Computed values

Formula & Symmetry & Case & Functional & Remark & Result \\
\hline
CdTe & F$\bar{4}$3m, no. 216 & in compression along [100], other stresses relaxed & r2SCAN meta-GGA & - & lateral strain normal to both the load axis and [010] at 24% axial compression 10.4 %; lateral strain normal to both the load axis and [010] at 26% axial compression 11.2 %; lateral strain normal to both the load axis and [010] at 28% axial compression 12.0 % \\
a shorted capacitor of tetragonal (P4mm) BaTiO3 (001) between Pt(001) electrodes & - & 17 cation planes thick, ending in BaO, at -3% biaxial strain, fcc Pt strained to fit the film, abrupt single-domain model & LDA on r2SCAN+rVV10 geometries & the same calculation in r2SCAN+rVV10 missed its lab check; includes any change in the interface's bonding & change in electron barrier height on polarisation reversal (pointing away from the electrode minus towards it) -0.25 eV \\
(111) face of bare nickel & - & ordered monolayer of C6H6O (R-OH → RO* + ½ H2, R = phenyl), 3.85 molecules per nm², 2 per cell & rev-vdW-DF2 & not checked against measurements; a ring has leant over, and binds through its carbons & per-molecule reaction energy ΔE$_{r}$ (from the uncoated surface and gaseous reactant, ΔE$_{r}$ < 0 favorable) -1.19 eV; area-normalised energy of reaction between the uncoated substrate and the vapour (negative when exothermic) -4.6 eV/nm² \\
reactant complex of the gas-phase protolysis NiCp2 + CH3SH → Ni(CH3S)Cp + CpH & - & triplet & PW6B95-D3(BJ)//ωB97X-D3(BJ) & not checked against measurements & H − H(separated reactants) at 298 K -10.6 kJ mol⁻¹ \\
ZrN & Fm$\bar{3}$m, no. 225 & Ir diffusion via vacancies, on N's site, paired with a vacancy of N, rich limits set by the pure elements or spontaneous vacancies, ignoring other compounds & PBEsol on r2SCAN geometries & the same calculation in r2SCAN missed its lab check; diffusion in real samples may be far faster & activation energy for diffusion including vacancy formation in the zirconium-rich limit 3.46 eV; activation energy for diffusion including vacancy formation in the nitrogen-rich limit 6.43 eV \\
Sr-Si co-doped wurtzite GaN with 4.17% Sr and 4.17% Si on the cation sites & - & stress-free, one quasi-random Ga44Sr2Si2N48 cell, lowest unconstrained path found for polarization reversal in 48 formula units & r2SCAN+rVV10 & - & transition-state volume per cation 23.61 Å^3; c/a at the transition state 1.652; theoretical energy gap (at the transition state) 1.7 eV \\
Ir & Fm-3m & O-S pair (O off-centre on a vacant Ir site and S off-centre on a vacant Ir site), 108-site supercell, 2.73 Å apart, on lattice sites 2.72 Å apart, sharing no host neighbours, O beside 3 Ir, S beside 3 Ir & r2SCAN meta-GGA & - & change in relaxation volume upon pair formation 0.0 Å^3; maximum host-atom displacement 0.12 Å; Bader charge on O -0.81 e; minimum O-Ir distance 1.99 Å; distance of the oxygen atom from its nominal lattice position 1.13 Å; Bader charge on S -0.17 e \\
monoclinic ZrO$_{2}$ & P2$_{1}$/c, no. 14 & $\mathrm{V_{O}}$–$\mathrm{Ga_{Zr}}$ center, charge +2, spin 1/2, on the O site with 3 Zr at a mean 2.09 Å, about C1 symmetry, nucleus: O with 1 Ga at 1.92 Å and 2 Zr at 2.07 to 2.20 Å, 2.57 Å from the atom with the most spin & HSE06 hybrid DFT & - & isotropic ¹⁷O HFCC -16.1 MHz; ¹⁷O dipolar hyperfine coupling T (A∥ = a$_{iso}$ + 2T) -12.0 MHz; ¹⁷O quadrupole coupling constant -3.40 MHz; quadrupole asymmetry parameter 0.47; ∫(ρ↑ − ρ↓) dV over the atom's Voronoi cell 0.068 electrons; local s-channel spin population (PAW-sphere projection) 0.003 electrons \\
added Pd atom in a-WN & - & relaxed from the largest voids, mean over sites & PBEsol on r2SCAN geometries & the same calculation in r2SCAN missed its lab check; a learned potential made the glass; an estimate, as the glass settled further at some sites; the glass settled further at some sites; other atoms move most in some hops; single hops understate the barrier to diffusion & E$_{sol}$ at the TS of the minimum-barrier hop (vs. bulk Pd) 2.09 eV \\
ZrSSe(S-Zr-Se)/SnSe$_{2}$ in AbC BcA stacking, ZrSSe on top and its atoms listed from the bottom & - & sites lettered from the bottom, anions in capitals, strained to a common lattice & DFT-LDA & not checked against measurements & energy of the valence band top measured from the vacuum level above -5.969 eV; conduction band edge with respect to the vacuum level above the slab -5.592 eV \\
Ru$_{2}$Al$_{3}$ & I4/mmm, no. 139 & free-standing [100] NW (diameter 1.34 nm), 32 atoms per repeat, as Al19Ru13, 300 K, current along the wire & PBEsol on rescaled r2SCAN geometries & not checked against measurements; its moments gain little, and may vanish with more k-points & G$_{ball}$ 11.7 G₀; ballistic conductance per unit area 0.646 ×10¹⁵ S/m²; ballistic conductance per unit area normalised by its bulk value 1.31; σ/σ$_{bulk}$ in the constant relaxation time approximation with τ = τ$_{bulk}$ 0.989; majority-spin ballistic conductance fraction G$_{maj}$/(G$_{maj}$ + G$_{min}$) 51 % \\
gas-phase dissociative ionization e⁻ + TeCl(NEt2) → TeCl⁺ + NEt2 + 2 e⁻ & - & - & B2GP-PLYP-D3(BJ)//ωB97X-D3(BJ) & not checked against measurements & minimum energy thermochemically required for the reaction at 0 K 10.83 eV \\
amorphous In-Zn mixed oxide with a molar In-to-Zn ratio of 1:1 & - & O atom (bonded to 2 In and 2 Zn; 3.38 Å from the defect) at interstitial H (charge -1; as a hydroxyl; nearest metals In at 2.2 Å, Zn at 2.3 Å, Zn at 2.3 Å, Zn at 2.5 Å and Zn at 2.8 Å) & HSE06 on r2SCAN geometries & such values missed their lab check; a learned potential made the glass; it may ionize in a larger cell; metals trap two of the electrons, and in HSE06 such forms are almost never as stable as charge +1 & NQCC C_Q for ¹⁷O 3.29 MHz \\
Si-I & - & $\mathrm{H_{i}}$–$\mathrm{Ag_{Si}}$ center, charge 0, spin 1, about C3v symmetry, nucleus: Si with 4 Si at 2.34 to 2.36 Å, 5.81 Å from the atom with the most spin, mean of 3 alike & DD-PBE0 on HSE06 geometries & not fully relaxed & ∫(ρ↑ − ρ↓) dV over the atom's Voronoi cell 0.011 electrons \\
the reaction HCOOH* → CHOH* + O* on Ru(10-15) precovered with 8.9 O per nm² & - & 1.35 nm² cell & RPBE//rev-vdW-DF2 & not checked against measurements; the layer rearranges into a higher form than its reference, and a lower one may exist; the search may have missed a lower arrangement of the layer & reaction energy at infinite separation of the adsorbed species 1.21 eV \\
amorphous InGaZnO4 of low density (5.24 g/cm³) & - & O atom (neighbours Ga at 1.85 Å (which has 4 O), Ga at 1.93 Å (5 O), Zn at 2.12 Å (4 O), In at 2.25 Å (6 O); 3.6 Å from the defect) at an O vacancy (charge 0; the missing O was bonded to 2 In and 1 Ga; nearest metals In at 1.7 Å, In at 1.8 Å, Ga at 2.2 Å, Ga at 2.9 Å and In at 3.4 Å), 1 eV broadening, energy scale calibrated to ZnO's measured peak & r2SCAN with a full core hole & not checked against measurements; a learned potential made the glass & cross section at the 1st of 4 maxima in the O K-edge NEXAFS spectrum 0.90 Mb; absolute height of the 2nd of 4 peaks in the oxygen K-edge absorption spectrum 1.12 Mb; photoabsorption cross-section σ at the 3rd of 4 O K-edge peaks 0.81 Mb; O K-edge NEXAFS peak height (absolute cross section, 4th of 4 peaks) 0.37 Mb \\
reaction of Ta(CH$_{3}$)$_{3}$ClF with HF to form Ta(CH$_{3}$)$_{3}$F$_{2}$ and HCl in the gas phase & - & - & transition-state theory with Eckart tunneling on CCSD(T)//ωB97X-D3(BJ) & the same calculation in ωB97M-V missed its lab check on rates; its basis overbinds saddles with such heavy atoms, so the barrier is probably too low & common logarithm of the high-pressure limiting rate coefficient in cm³ molecule⁻¹ s⁻¹ at 100 °C -17.7; common logarithm of the high-pressure limiting rate coefficient in cm³ molecule⁻¹ s⁻¹ at 200 °C -16.8; common logarithm of the high-pressure limiting rate coefficient in cm³ molecule⁻¹ s⁻¹ at 300 °C -16.2; common logarithm of the high-pressure limiting rate coefficient in cm³ molecule⁻¹ s⁻¹ at 400 °C -15.7 \\
Ruddlesden-Popper Sr2TiO4 with 1 La for Sr and 1 Na for Sr in 4 formula units & - & lowest arrangement found, stress-free, space group Cm, the ideal Ruddlesden-Popper cell's axes a ≤ b & DFT-LDA & the same calculation in r2SCAN+rVV10 missed its lab check; the cell is polar, so this may be a frozen ferroelectric's response & soft-mode dielectric strength normalised to the sum over all polar phonons (E ∥ b) 0.23 \\
silicon monovacancy near the interface of Si$_{3}$N$_{4}$ with the (001) face of silicon & - & 1.2 Å into the Si from interface 1, at a site bonded to 2 N + 2 Si & HSE06 hybrid DFT & one site in one model; one charge is only metastable; the defect moves or rebonds away from this site; includes a wider rearrangement of the stack; its rebonding leaves an atom further out short of a bond; this method missed its lab check & vertical (Franck–Condon) transition level from charge state -2 to -1, above E$_{V}$ of Si 1.07 eV; E(q = -1, geometry of q = -2) − E(q = -1, relaxed geometry) 0.49 eV; mass-weighted structural difference between the equilibrium geometries in charge states -1 and -2 3.1 amu^½ Å \\
4H-SiC & - & $\mathrm{O_{i}}$–$\mathrm{Sc_{Si}}$ center, 4H polytype, charge +1, spin 1, on the quasi-cubic site of Si, about C1 symmetry, nucleus: C with 1 O at 1.37 Å, 2 Si at 1.83 Å and 1 Sc at 2.48 Å, with the most spin & PBEsol on HSE06 geometries & the ground state is unsure & isotropic HFCC for ¹³C 25.2 MHz; b(¹³C) (where A∥ = a + 2b) 24.4 MHz; ∫(ρ↑ − ρ↓) dV over the atom's Voronoi cell 0.507 electrons \\
hydroxylated α-quartz SiO$_{2}$(10$\bar{1}$0) with 7.6 vicinal silanols nm⁻² & - & etch step (*O)3SiF + HF(g) → (*O)2SiF2 + *OH (HF breaking the Si-O back bond, with a neighbouring group of the surface as the proton's relay), 1.31 nm² cell & r2SCAN+rVV10 & - & vacuum-aligned HOMO level of the starting slab -8.35 eV; lowest unoccupied orbital energy of the initial slab on the absolute vacuum scale -2.05 eV; out-of-plane dipole change per cell at the transition state (relative to the surface before reaction, positive outwards) -0.14 e Å \\
Pd2Si & P-62m & Zr migration by the vacancy mechanism, on Pd's site, paired with a vacancy of Pd & r2SCAN meta-GGA & not checked against measurements; the whole cell distorts, so it may depend on the cell's size & solute–vacancy binding energy (positive = attractive) 0.11 eV \\
gaseous Cu(OAc) & - & name: (acetato)copper & G0W0@ωB97X-D3(BJ)//ωB97X-D3(BJ) & not checked against measurements & E$_{B}$ of occupied level 7 (numbered from the HOMO, degenerate levels grouped) 11.3 eV; E$_{B}$ of occupied level 8 (numbered from the HOMO, degenerate levels grouped) 13.4 eV; E$_{B}$ of occupied level 9 (numbered from the HOMO, degenerate levels grouped) 14.0 eV; E$_{B}$ of occupied level 10 (numbered from the HOMO, degenerate levels grouped) 15.4 eV; E$_{B}$ of occupied level 11 (numbered from the HOMO, degenerate levels grouped) 15.6 eV; E$_{B}$ of occupied level 12 (numbered from the HOMO, degenerate levels grouped) 17.7 eV \\
ordered Mg$_{0.5}$Zn$_{0.5}$O & Pmc2$_{1}$, no. 26 & point defect $\mathrm{Hf_{Mg}}$, an ordered alloy & r2SCAN meta-GGA & - & net atomic charge of Hf from Bader analysis, defect charge state +2 2.58 e \\
oxygen interstitial close to the amorphous HfO$_{2}$/amorphous In$_{2}$O$_{3}$ interface & - & 3.1 Å into the amorphous HfO2 from interface 1, bonded to 3 Hf at charge 0, bonded to 3 Hf at charge -2, Fermi level at the VBM of amorphous In2O3, against O2 molecules & r2SCAN meta-GGA & one site in one model; includes a wider rearrangement of the stack; the defect moves or rebonds away from this site; not converged with the cell's size; its depth differs with its charge; not checked against measurements & formation energy, charge state -2 1.15 eV \\
transition state for the gas-phase ligand-exchange reaction NbHF$_{4}$ + SiH$_{4}$ → NbH$_{2}$F$_{3}$ + SiH$_{3}$F & - & singlet path & ωB97X-D3(BJ) & - & bond-breaking Nb···F distance 2.12 Å; Nb-F Mayer bond order (breaking bond) 0.36; bond-breaking Si···H distance 1.72 Å; Si-H Mayer bond order (breaking bond) 0.39; interatomic distance R(Nb-H) of the incipient bond 1.84 Å; Nb–H Mayer bond order (forming bond) 0.57 \\
C-type Y$_{2}$O$_{3}$ & - & point defect $\mathrm{Ni_{Y}}$, on the Y site with 6 O neighbours at a mean 2.28 Å, net spin 1 μB at charge 0 and 2 μB at charge -1 & HISS & the host also self-traps holes; such values missed their lab check & vertical luminescence energy for valence-band hole capture, initial defect charge -1 0.40 eV; optical ionization energy (vertical) for hole detrapping from charge 0 3.22 eV \\
interstitial B at the coincidence interface of tetragonal MoSi2(110) with N-terminated wurtzite AlN(000-1) & - & most stable site, one solute atom per 0.71 nm², matched at 4:9 surface cells, rotated by 0.1°, AlN strained by -2.8% and -3.1% & r2SCAN meta-GGA & an idealized interface, with no sites tried inside the AlN & distance from the B solute to the nearest Si atom 2.06 Å; distance from the B solute to the nearest Mo atom 2.61 Å; Bader charge of the B solute -1.95 e; Voronoi volume V$_{V}$ of solute B 12.3 Å^3 \\
diamond-cubic Ge & Fd-3m & Na on Ge's site, charge -3, Na relaxed off the site, like an interstitial beside a vacancy, no free-carrier scattering, 1e20 defects/cm³ & PBEsol (partly with r2SCAN force constants) + T-matrix and Boltzmann transport & the same calculation in r2SCAN missed its lab check on dopants that give free carriers; from a small supercell, whose images affect the defect strongly; the host's gap nearly or wholly closes in this functional; rough, as an atom is too loosely held to be harmonic; sensitive to a small gap between the defect's levels & phononic thermal conductivity k$_{ph}$ at 200 K 25.7 W/(m K); phononic thermal conductivity k$_{ph}$ at 400 K 16.1 W/(m K); phononic thermal conductivity k$_{ph}$ at 600 K 11.9 W/(m K) \\
hydroxylated (001)-oriented monoclinic HfO$_{2}$ surface with 7.6 × 10¹⁴ bridging OH/cm² & - & band of the O-H stretch of weakly hydrogen-bonded OH bonded to two Hf (one mode per cell) at the reacting site after the step O-H* + MoO2Cl2 → O-MoO2Cl* + HCl, 1.1 nm² cell & r2SCAN+rVV10 & the product may have lower forms & mean length of the bonds involved in the stretch 0.965 Å; longitudinal Cartesian force constant between the bonded atoms 47.5 eV/Å²; H-bond contact distance between H and Cl 2.48 Å \\
zinc-blende GaAs & F$\bar{4}$3m, no. 216 & $\mathrm{Si_{As}}$–$\mathrm{Ga_{As}}$ center, charge +1, spin 1, about Cs symmetry, nucleus: Si with 4 Ga at 2.36 to 2.45 Å, part of the defect, 4.05 Å from the atom with the most spin & r2SCAN on HSE06 geometries & the ground state is unsure & ∫(ρ↑ − ρ↓) dV over the atom's Voronoi cell 0.005 electrons \\
As-vacancy defect near the interface of pseudomorphically strained Al$_{0.25}$Ga$_{0.75}$As on GaAs(001) & - & 5.0 Å into the Al0.25Ga0.75As from interface 1, at a site bonded to 1 Al + 3 Ga & HSE06 hybrid DFT & one site in one model; a metastable level; includes a wider rearrangement of the stack; this method missed its lab check & +1/0 trap level above the GaAs valence band edge 0.71 eV; CTL (+1/0) depth below the GaAs CBM 0.54 eV; +1/0 trap level above the Al$_{0.25}$Ga$_{0.75}$As valence band edge 0.85 eV; CTL (+1/0) depth below the Al$_{0.25}$Ga$_{0.75}$As CBM 0.72 eV; 0/-1 trap level above the GaAs valence band edge 0.62 eV; CTL (0/-1) depth below the GaAs CBM 0.63 eV \\